Formula; Symmetry; Method; Minimum nearest-neighbour distance for Si [angstrom]
SiGe; Pm; PBE; 2.376